Cs2 Mn1 O7 P2 (Cm) by HSE06 hybrid DFT => magnetization M 0.0 Bohr magnetons per atom